Simulation summary

## CH₂CO* dissociation into CH₂* and CO* on Mo(110)
optB88-vdW//rev-vdW-DF2 results
remark: the same calculation in rev-vdW-DF2 missed its lab check
energy barrier for the surface reaction from the adsorbed initial state: 0.78 eV
saddle-point energy with respect to the gaseous reactant: -2.01 eV

## clean Mo(110) vs. amorphous SiO₂ with 4.1 OH/nm², initial uptake of HfCl4 after the inhibitor (dimethylamino)trimethylsilane (100 Pa; a full layer wherever it stays), precursor at 10 Pa
transition-state theory on rev-vdW-DF2//r2SCAN+rVV10 (no better than guessing on published processes) results
remark: this method missed its lab check on sticking probabilities; first steps on ideal surfaces, not a film's selectivity; one patch of a glass that a learned potential made; the slab has a lower form; this approach missed its lab check on selectivity; uptake on Mo(110) is rough; uptake on SiO2 may be too high
log10 of the ratio of the uptake rate on Mo(110) to that on SiO₂ at 150 °C: 11.6
log10 of the ratio of the uptake rate on Mo(110) to that on SiO₂ at 250 °C: 9.4

## hydroxylated α-Al2O3(0001), with 15.3 bridging OH per nm², surface O atom (bonded to 2 Al, and to Hf of the adsorbate; accepting an H bond from O; level with the adsorbate-free surface's top heavy atom) beside the adsorbed product of the step O-H* + Hf(NEt2)4 → O-Hf(NEt2)3* + HNEt2, coverage 0.73 per nm²
HSE06 ΔSCF on r2SCAN+rVV10 geometries results
remark: its lab check passed, but had no case like this; the product may have lower forms
BE(O 1s) relative to E_vac of the surface prior to adsorption (single-line experimental calibration): 533.43 eV
ΔE_B(O 1s) relative to the substrate line: -0.72 eV

## free-standing (10-11) film of 3 cation layers cut from hexagonal (P-3m1) La2O3, indexed on a 3.9 × 3.9 × 6.1 Å cell, bare
r2SCAN+rVV10 results
remark: not checked against measurements; the film left that phase as it relaxed, and what it became depends on the search
bond length averaged over cation layer 1 counting inward from the surface with the higher vacuum level E_vac: 2.401 Å
bond length averaged over cation layer 2 counting inward from the surface with the higher vacuum level E_vac: 2.461 Å
bond length averaged over cation layer 3 counting inward from the surface with the higher vacuum level E_vac: 2.296 Å

## pristine Cu(111), Hf(NO3)4 adsorbed on a full inhibitor layer of acetylacetone (enol) (bound by Hacac → C5H7O2* + ½ H2; 2.7 per nm²), less one molecule per cell,, 1.48 nm² cell, gas at 10 Pa
transition-state theory on rev-vdW-DF2//r2SCAN+rVV10 results
remark: not checked against measurements; with estimated vibrations
log10 of the equilibrium site occupancy (fraction of sites) by the intact molecule at 250 °C, neglecting reactions: -0.8

## Al7BN8 in Cm, interstitial C, an ordered alloy, with the pure elements as reservoirs
HSE06 results
remark: a lower state may be missing; not checked against measurements
formation energy for E_F in the middle of the band gap: 4.09 eV
ground-state defect charge for E_F − E_V = E_g/2: 2 e
formation energy E_f of the defect with charge +4 for a Fermi level at the top of the valence band: -3.54 eV
formation energy E_f of the defect with charge +2 for a Fermi level at the top of the valence band: -0.96 eV
formation energy E_f of the defect with charge 0 for a Fermi level at the top of the valence band: 4.15 eV
formation energy E_f of the defect with charge -1 for a Fermi level at the top of the valence band: 7.67 eV

## gaseous BH(NEtMe), name: (ethylmethylamido)hydridoboron
CCSD(T)//ωB97X-D3(BJ) results
remark: not checked against measurements; the ion is at best metastable
adiabatic electron affinity (AEA): -0.02 eV
vertical detachment energy of the anion: 0.20 eV

## amorphous InGaZnO4, Zn atom (bonded to 3 O and 1 H; to 4 O without the defect; 1.88 Å from the defect) at an O vacancy holding one H (charge +1; as H on metal; the missing O was bonded to 2 In and 2 Zn; nearest metals In at 2.0 Å, Zn at 2.2 Å, Zn at 2.2 Å, In at 2.6 Å and Zn at 3.2 Å)
HSE06 on r2SCAN geometries results
remark: such values missed their lab check; a learned potential made the glass
⁶⁷Zn quadrupolar coupling constant C_Q: 32.0 MHz

## interstitial C at the (112)[11̄0] symmetric tilt grain boundary in θ-CuAl₂, one solute atom per 0.83 nm²
r²SCAN results
remark: not checked against measurements; the fracture surfaces are metastable
Rice-Wang change in work of separation per solute atom, solute at its most stable site on either fracture surface (negative if embrittling): -0.02 eV
change in work of separation per area, solute in the most favourable surface site on either side of the fracture: 0.00 J/m²
energy to transfer the solute from an interstitial site in bulk CuAl₂ to its most stable site on either fracture surface: -0.31 eV

## titanium(III) nitride (TiN) in No. 225, vacancy-mediated migration of Ru, on N's site, paired with a vacancy of N
RPBE on r2SCAN geometries results
remark: not checked against measurements; activation energies built on it missed their lab check
barrier to long-range 3D migration: 2.40 eV
highest transition-state energy among the impurity hops, referenced to the ground-state impurity–vacancy complex: 0.41 eV

## layered hexagonal Al₀.₈₃Sc₀.₁₇N doped with 2.08 cat% Lu, held flat, stress-free, one quasi-random Al39Sc8LuN48 cell
r2SCAN+rVV10 results
effective coordination number of Al: 4.6
average bond length of Al: 1.965 Å
effective coordination number of Lu: 4.8
average bond length of Lu: 2.139 Å
effective coordination number of Sc: 4.9
average bond length of Sc: 2.092 Å

## a-InGaO (In:Ga = 3:1), In atom (with a share of the trapped electrons; neighbours O at 2.12, 2.22, 2.24, 2.27 and 2.61 Å; nearest metal In at 2.79 Å; 5.37 Å from the defect) at an O vacancy holding one H (charge -1; as H on metal; the missing O was bonded to 3 In and 1 Ga; nearest metals Ga at 1.6 Å, In at 2.3 Å, In at 2.6 Å, In at 3.0 Å and In at 3.6 Å)
HSE06 ΔSCF on r2SCAN geometries results
remark: not checked against measurements; a learned potential made the glass; it may ionize in a larger cell; metals trap two of the electrons, and in HSE06 such forms are almost never as stable as charge +1; without the cell's charged background, about 0.2 eV higher per unit of positive charge
In 3d BE shift vs. mean In BE of the defect-free film: -0.53 eV

## single interstitial Rh atom in a-Ti₄₂Si₈N₅₀, relaxed from the largest voids, mean over sites
PBEsol on r2SCAN geometries results
remark: the same calculation in r2SCAN missed its lab check; a learned potential made the glass; single hops understate the barrier to diffusion
minimum migration energy for one hop: 0.94 eV
E_sol at the saddle point of the easiest hop, referenced to bulk Rh: 1.12 eV

## amorphous In-Ga-Zn oxide (In:Ga:Zn = 1:1:2), O atom (of those within 4 Å) whose 1s level changes most at an O vacancy holding one H (charge +1)
HSE06 ΔSCF on r2SCAN geometries results
remark: not checked against measurements; a learned potential made the glass; without the cell's charged background, about 0.2 eV higher per unit of positive charge; some sites include a lasting rearrangement of the glass
average O 1s chemical shift from the mean oxygen binding energy in the defect-free film (17 sites): 0.24 eV
shift in O 1s core-electron binding energy (ΔCEBE) from the O average of the film without defects, minimum of 17 sites: -0.96 eV
O 1s core-level binding energy shift relative to the O average in the defect-free film (maximum over 17 sites): 0.81 eV

## S substituting for Mo at the coincidence interface of tetragonal MoSi2(110) with Ti-terminated TiN(111), one solute atom per 0.71 nm², matched at 4:9 surface cells, rotated by 0.1°, TiN strained by 0.9% and 0.6%
r²SCAN results
remark: not checked against measurements; an idealized interface, with no sites tried inside the TiN; the conductor would break within itself first
solute energy on the TiN fracture surface minus that on a substitutional site in bulk MoSi₂: -7.73 eV

## the gas-phase dissociative ionization e⁻ + AlMe3(NMe3) → AlMe3⁺ + NMe3 + 2 e⁻
PBE0-D3(BJ)//ωB97X-D3(BJ) results
remark: not checked against measurements
thermodynamic threshold energy at 0 K: 9.89 eV